Mo2SSe3, sheet, +1.5% biaxial strain in its plane
functional: Stillinger-Weber (force field)
minimum optical phonon frequency ω_min at the Γ point (imaginary modes negative): 123.2 1/cm